At the rev-vdW-DF2//r2SCAN+rVV10 level, the reaction PH3 → PH2* + H* (opening one of the surface's Si-Ge bonds) on Si0.5Ge0.5(100)-(2×1), with one H on each dimer atom (1.22 nm² cell) (remark: r2SCAN+rVV10 missed its lab check on barriers; one random arrangement of the alloy) shows an activation barrier relative to the adsorbed state of 1.51 eV and an apparent barrier (transition state vs. separated reactants) of 1.29 eV.
According to HSE06-D3(BJ)//r2SCAN+rVV10, the reaction OH* + BuSH → SBu* + H2O (BuSH = butanethiol) on 4H-SiC(0001), with one OH on each top Si atom (0.98 nm² cell) (remark: r2SCAN+rVV10 missed its lab check on barriers; a higher saddle may lie on the way; on the hexagonally stacked one of this polytype's two terraces) has an activation barrier relative to the adsorbed state of 3.09 eV and an apparent barrier (transition state vs. separated reactants) of 2.55 eV.
At the RPBE//r2SCAN+rVV10 level, the reaction O-SiH2(NHtBu)* + H → O-SiH2* + tBuNH2 (ligand's removal by a hydrogen atom; following O-H* + SiH2(NHtBu)2 → O-SiH2(NHtBu)* + tBuNH2; the grafted Si is bonded to one O of the surface) on α-cristobalite SiO2(101) with 4.9 Q3 silanols (single Si-OH) per nm² (A = 1.63 nm² per surface cell) (remark: not checked against measurements; the saddle covers only part of the step) shows an Ea from the adsorbed state of 0.05 eV, an apparent activation energy (TS relative to the separated reactants) of 0.14 eV, a reverse reaction barrier relative to the adsorbed product state of -0.03 eV and an energetic span of the reaction path, desorption included (largest rise from any state to a later one) of 0.17 eV.
According to RPBE//r2SCAN+rVV10, the reaction N-H* + CoCp2 → N-Co(C5H5)* + CpH (first ligand exchange) on β-Si3N4(0001) with 6.0 surface NH2 and 6.0 surface NH species per square nanometre (A = 1.50 nm² per surface cell) (remark: r2SCAN+rVV10 missed its lab check on barriers; a spin crossing wasn't calculated) has an Ea from the adsorbed state of 2.67 eV, an apparent activation energy (TS relative to the separated reactants) of 2.97 eV, a reverse reaction barrier relative to the adsorbed product state of 0.44 eV and an energetic span of the reaction path, desorption included (largest rise from any state to a later one) of 2.97 eV.
At the r2SCAN+rVV10 level, the reaction Mo(MeCp)(CO)2(NO) → O* + C8H7MoNO2* (Mo(MeCp)(CO)2(NO) = dicarbonyl(methylcyclopentadienyl)(nitrosyl)molybdenum) on clean (111) surface of copper (A = 0.88 nm² per cell) (remark: this method missed its lab check on barriers) shows an activation barrier relative to the adsorbed state of 0.71 eV and an apparent barrier (transition state vs. separated reactants) of -0.57 eV.
According to rev-vdW-DF2//r2SCAN+rVV10, the etch step (*Ge)2(*GeF)GeF + HF(g) → (*Ge)2GeF2 + *GeHF (HF breaking the Ge-Ge dimer bond) on Ge(100)-(2×1), with one F on each dimer atom (1.28 nm² cell) (remark: r2SCAN+rVV10 missed its lab check on barriers) has an Ea (from the adsorbed state) of 1.05 eV, an E(TS) − E(separated reactants) of 0.67 eV and a ΔE‡_rev of 1.42 eV.
At the rev-vdW-DF2//r2SCAN+rVV10 level, the reaction Si2H6(g) + H* → SiH3* + SiH4(g) (exchange with a surface group; the molecule's Si atom gives one of its own H atoms to the leaving group, and takes the surface's) at a surface Si atom that is rebonded to a step on H-passivated Si(001)-(2×1) with rebonded SB step edges (A = 4.73 nm² per surface cell) (remark: not checked against measurements) shows an Ea from the adsorbed state of 1.75 eV, an apparent activation energy (TS relative to the separated reactants) of 1.35 eV, a reverse reaction barrier relative to the adsorbed product state of 1.88 eV and an energetic span of the reaction path, desorption included (largest rise from any state to a later one) of 1.75 eV.
At the RPBE//r2SCAN+rVV10 level, the etch step *Al + *OH + HF(g) + HF(g) → *Al-F + HF(g) + H2O(g) (HF turning OH into H2O, with a second HF as the proton's relay) on a-Al2O3 with 7.2 OH/nm² (surface area of 1.11 nm² per cell) (remark: not checked against measurements; one patch of a glass that a learned potential made; other bonds change too; the surface is metastable, as it has a lower form) shows an Ea from the adsorbed state of 0.45 eV.
According to RPBE//r2SCAN+rVV10, the reaction BuCCH → C6H9* + H* (by C-H scission, on the surface's metal atoms; BuCCH = 1-hexyne) on bare TiN(100) surface (A = 1.16 nm² per cell) (remark: r2SCAN+rVV10 missed its lab check on barriers) has an activation barrier relative to the adsorbed state of 1.22 eV and an apparent barrier (transition state vs. separated reactants) of 1.51 eV.
According to optB88-vdW//r2SCAN+rVV10, the reaction Hf(MeCp)2Me2 → Hf(MeCp)2Me* + Me* (Hf(MeCp)2Me2 = dimethylbis(methylcyclopentadienyl)hafnium) on a-TiO2 (4.1 OH/nm²) (A = 1.46 nm² per cell) (remark: r2SCAN+rVV10 missed its lab check on barriers; a lower path may exist; one patch of a glass that a learned potential made; the saddle may be that of another motion) has an activation barrier relative to the adsorbed state of 0.75 eV, an apparent barrier (transition state vs. separated reactants) of -0.68 eV and a largest step barrier relative to a minimum on the path of 0.92 eV.
At the RPBE//r2SCAN+rVV10 level, the reaction NH3(g) + H* → NH2* + H2(g) (exchange with a surface group; the molecule's H atom bonds to the surface group's H atom, and the rest of the molecule stays on the surface) at a surface Ga atom on otherwise clean GaN(10-10) (1.32 nm² cell) (remark: not checked against measurements) shows an Ea from the adsorbed state of 1.67 eV, an apparent activation energy (TS relative to the separated reactants) of 0.59 eV and a reverse reaction barrier relative to the adsorbed product state of 0.54 eV.
At the rev-vdW-DF2//r2SCAN+rVV10 level, the reaction [C4H9O3P]H* + MoCl5 → [C4H9O3P]MoCl4* + HCl at a full inhibitor layer of butylphosphonic acid (bound by BuPO3H2 → PC4H10O3* + ½ H2; 5.9 per nm²), less one molecule per cell, on clean (110) surface of molybdenum (A = 1.54 nm² per cell) (remark: not checked against measurements; from a constrained structure, not a true saddle; the adsorbed precursor is ionized, so this holds only at about one per cell; the reference layer relaxed to a lower form) shows an activation barrier relative to the adsorbed state of 2.83 eV.
At the HSE06-D3(BJ)//r2SCAN+rVV10 level, the reaction O-[C3H9Si]* + Hf(OtBu)4 → O-Hf(OtBu)3* + [C3H9Si]OtBu (Hf(OtBu)4 = tetrakis(tert-butoxo)hafnium) at a full inhibitor layer of (dimethylamino)trimethylsilane (bound by SiMe3(NMe2) + H* → SiC3H9* + C2H7N; 2.5 per nm²) on a-HfO2 (6.7 OH/nm²) (A = 1.19 nm² per cell) (remark: not checked against measurements; crowded by its periodic images; one patch of a glass that a learned potential made) shows an activation barrier relative to the adsorbed state of 2.27 eV.
According to RPBE//r2SCAN+rVV10, the etch step *RuCl2 + *Cl → RuCl3(g) (the Ru is an adatom, and takes Cl from the terrace) on Ru(0001) with 6.0 Cl per nm² on its terrace (1.01 nm² cell) (remark: not checked against measurements) has a reaction barrier of 0.14 eV.
According to RPBE//r2SCAN+rVV10, the reaction SiH4(g) → SiH3* + H* (dissociative adsorption; SiH3 goes to the As atom and H to the Ga atom) at two bonded surface atoms (bare Ga and bare As) on clean GaAs(110) (1.35 nm² cell) (remark: r2SCAN+rVV10 missed its lab check on barriers; a lower path may exist) has an Ea from the adsorbed state of 1.19 eV, an apparent activation energy (TS relative to the separated reactants) of 1.33 eV, a backward reaction barrier of 1.29 eV and an energetic span δE, max(Ej − Ei) with state j after state i of 1.33 eV.